DFT results

1. monoclinic HfO2 (P21/c), N on O's site next to Ti on Hf's site, charge -1, on the O site with 4 Hf at 2.14 to 2.25 Å: DFT (r2SCAN) (remark: such values missed their lab check) initial-state shift in O 1s core-electron binding energy (ΔCEBE) from its perfect-crystal value, for a single atom 3.2 Å from the defect center -0.18 eV, O 1s core-electron binding energy shift ΔCEBE referenced to defect-free bulk (initial-state model, mean of 2 atoms at a distance of 3.3 Å from the defect centre) -0.23 eV, initial-state shift in O 1s core-electron binding energy (ΔCEBE) from its perfect-crystal value, for a single atom 3.4 Å from the defect center -0.20 eV, initial-state shift in O 1s core-electron binding energy (ΔCEBE) from its perfect-crystal value, for a single atom 3.6 Å from the defect center -0.19 eV, initial-state shift in O 1s core-electron binding energy (ΔCEBE) from its perfect-crystal value, for a single atom 4.7 Å from the defect center -0.30 eV
2. ordered Hf₀.₅Zr₀.₅O₂ (Pc), Al–W defect pair (AlHf–WHf), polar orthorhombic phase, Hf and Zr in alternate (001) planes, charge +1: DFT (r2SCAN) (remark: such values missed their lab check) initial-state ΔEB(O 1s), defective minus perfect crystal, for a single atom 2.9 Å from the defect centre (lower signed value of 2 site types there) 0.73 eV, initial-state O 1s core-level binding energy shift relative to the pristine crystal for an atom 2.9 Å from the defect center (higher value of 2 inequivalent site types at that distance) 0.86 eV, initial-state shift in O 1s core-electron binding energy (ΔCEBE) from its perfect-crystal value, for a single atom 3.2 Å from the defect center -0.09 eV, initial-state shift in O 1s core-electron binding energy (ΔCEBE) from its perfect-crystal value, for a single atom 3.3 Å from the defect center 0.22 eV, initial-state shift in O 1s core-electron binding energy (ΔCEBE) from its perfect-crystal value, for a single atom 3.5 Å from the defect center 0.17 eV, initial-state shift in O 1s core-electron binding energy (ΔCEBE) from its perfect-crystal value, for a single atom 3.6 Å from the defect center 1.44 eV